DFT results

Calculations on the etch step *RuOCl2 + *Cl → RuOCl3(g) (the Ru is an adatom, and takes Cl from the terrace) on Ru(0001) + 4.0 Cl nm⁻² (terrace) (1.01 nm² slab cell) with r2SCAN+rVV10 (remark: the saddle may be that of another motion) yield a zero-point correction to the activation barrier of -0.01 eV. Calculations on tricarbonyl(trimethylenemethane)ruthenium adsorbed on a full inhibitor layer of methanethiol (bound by MeSH → CH3S* + ½ H2; 6.2 per nm²), less one molecule per cell, on clean TiN(100) (in-plane cell area 1.78 nm²) with r2SCAN+rVV10 (remark: not checked against measurements) yield a molecular adsorption energy (negative if bound) of -0.35 eV. With r2SCAN+rVV10, we obtain for the reaction Si-C + NH3 → Si-NH2 + H-C of one molecule with one Si-C bond in amorphous SiBCN (hydrogen content 8 at.%, cell composition Si<sub>28</sub>B<sub>24</sub>N<sub>54</sub>C<sub>8</sub>H<sub>10</sub>) (one bond chosen as representative, 1.82 Å long, coordination 3 N + 1 C at the attacked Si and 2 B + 2 Si at the leaving C, angles to the bond at that C 104°, 111°, 119°) (remark: this method missed its lab check on reaction energies; the glass is a bond-switching model; other bonds change too; this glass's gap and easiest reactions may be those of defects) a free energy of reaction (each gas at 1 bar, 25 °C) of 7.24 eV, a free energy of reaction (each gas at 1 bar, 400 °C) of 7.96 eV and a free energy of reaction (each gas at 1 bar, 900 °C) of 8.90 eV. Calculations on the elementary step RhCl(CO)<sub>2</sub>* + B* → Rh(CO)<sub>2</sub>* + BCl* on Rh(211) with RPBE//rev-vdW-DF2 (remark: this method puts whole depositions too far uphill) yield a reaction energy (each species adsorbed separately) of -0.11 eV.